Simulation summary

Cs2SnPbI6 (P4/m) by PET-MAD-S 1.6 (machine-learned potential) → CsSnI₃–CsPbI₃ mixing energy (P4/mbm endmembers as reference) 1.633 meV atom⁻¹
MoSSe (No. 164), 2D form, 4L by HSE06@PBE → electron affinity (EA) 3.47 eV
Se₄SnTi(110) (No. 74), thickness t = 10.4 Å by PBEsol → specific surface energy 0.28 J m⁻²
AsBiLuY(112̄0) (No. 160), thickness t = 8.4 Å by PBEsol (remark: doubtful: it includes the strain energy of another functional's geometry) → specific surface energy 1.17 J m⁻²
SiGe3 (P-4m2), As substituting for Si, 1 in 8 by PBE → calculated largest eigenvalue gap in the neighborhood of the Fermi level 0.248 eV, calculated HOMO-LUMO energy gap ΔE_HL 0.000 eV
O₂Ti-II (No. 60), neutral Ti monovacancy (V_{Ti}), calculated in a cell of 24 atoms by PBEsol → avg. 1NN radial relaxation around the defect (+ outward, − inward) 0.157 Å, greatest distance moved by any host atom 0.292 Å
Ag₂CuSn(010) (No. 6), thickness t = 16.0 Å by PBEsol → WF 4.53 eV
In2GaAlN4 (P3m1), neutral Al-on-Ga antisite (site 1 of 2), 48-atom cell by HSE06@PBE → calculated largest eigenvalue gap in the neighborhood of the Fermi level 1.205 eV, calculated HOMO-LUMO energy gap ΔE_HL 1.205 eV
ordered Ba₂Hg₀.₅Cd₀.₅Sn(101̄0) (No. 166), thickness t = 5.2 Å by PBE → average nearest-neighbor distance 3.428 Å, slab thickness between the outermost nuclei 3.983 Å, minimum distance between any two atoms 3.300 Å
ordered In₀.₅Ga₀.₂₅Al₀.₂₅As(010) (No. 8), thickness t = 8.4 Å by PBE → calculated bandgap 1.08 eV
Hg2SSe (Cm), (010) surface, 6.4 Å film by PET-OMAD-S (machine-learned potential) → specific surface energy 0.18 J m⁻²
AlGa₃In₂N₆(101̄0) (No. 157), thickness t = 9.9 Å by HSE06@PBE → ionisation energy 6.25 eV
Ag(111), thickness t = 16.8 Å by PBE → calculated bandgap 0.00 eV; vs measured: bulk Ag (Fm-3m): band gap 0 eV (a metal, no gap)
Co₃S₄ (No. 227) by PBEsol → density of states N(E) averaged over approximately E_F ± 0.4 eV 0.596 states/eV per atom
PdPt₃(111) (No. 221), thickness t = 11.4 Å by LDA (remark: doubtful: it includes the strain energy of another functional's geometry) → specific surface energy 2.04 J m⁻²
B1 InN, neutral In monovacancy (V_{In}), 32-atom supercell, N-rich conditions by PBE (remark: doubtful: it includes the strain energy of another functional's geometry) → E_form 3.95 eV
In₂O₆W(001) (No. 136), thickness t = 14.5 Å by PBE → average nearest-neighbor distance 1.980 Å, slab thickness between the outermost nuclei 12.53 Å, minimum distance between any two atoms 1.901 Å
SnSi4 (Cm), neutral Sn vacancy (site 1 of 2), 30-atom cell by PBEsol → avg. 1NN radial relaxation around the defect (+ outward, − inward) -0.620 Å, greatest distance moved by any host atom 0.768 Å
hcp Sc by PBE → density of states N(E) averaged over approximately E_F ± 0.2 eV 2.021 states/eV per atom, mean magnitude of the group velocity on the Fermi surface 2.260 10⁵ m/s
O₆ReW (No. 123), Nb at the Re position (Nb_{Re}), 1 of 4 replaced by PBEsol (remark: doubtful) → density of states N(E) averaged over approximately E_F ± 0.4 eV 0.128 states/eV per atom
ZnHgSeTe (R3m), (11-20) surface, 8.6 Å film by optB86b-vdW → ionisation energy 5.40 eV
NiPdSi₂(100) (No. 31), thickness t = 5.1 Å by MACE-MPA-0 (machine-learned potential) → specific surface energy 1.49 J m⁻²
CaCd2As2 (P-3m1), (11-20) surface, 4.5 Å film by PET-MAD-S 1.6 (machine-learned potential) → specific surface energy 0.69 J m⁻²
1T-SnSe2 (P-3m1), sheet, 1 layer by PBEsol+D3 → electron affinity (EA) 5.33 eV; vs measured: SnSe2 (P-3m1): electron affinity 5.18 eV (n-type)
SnSi4C3Ge2 (P3m1), neutral Ge vacancy (3-fold site), 30-atom cell, from the pure elements by PBEsol (remark: doubtful) → E_form -0.84 eV
FeMoSi₂ (No. 4) by PBEsol → density of states N(E) averaged over approximately E_F ± 0.2 eV 0.780 states/eV per atom, spin polarization ratio near the Fermi energy 3.54 %, largest on-site spin moment 0.267 Bohr magnetons
AgAl₃ (No. 12), Au at the Ag position (Au_{Ag}), 1 of 9 replaced by r2SCAN (remark: doubtful) → density of states N(E) averaged over approximately E_F ± 0.4 eV 0.298 states/eV per atom
AsHg₂I (No. 160), neutral I monovacancy (V_{I}), calculated in a cell of 28 atoms by PBE → density of states N(E) averaged over approximately E_F ± 0.4 eV 0.192 states/eV per atom
N₃Sc₂Y (No. 164) by PBE → min. optical phonon freq. at Γ (imag. as negative) 143.7 cm⁻¹
ordered Na₀.₅Li₀.₅CuO₂ (No. 2), neutral Cu monovacancy (V_{Cu}) (site 1 of 2), calculated in a cell of 24 atoms by AM05 → total magnetic moment per cell 3 Bohr magnetons, largest on-site spin moment 0.551 Bohr magnetons
Co₉MoNbTa (No. 160) by SevenNet-l3i5 (machine-learned potential) → B_0 229 GPa
2H-WTe2 (P63/mmc), sheet, 2 layers by revTPSS → harmonic average of the effective mass of holes over crystal directions 0.421 m₀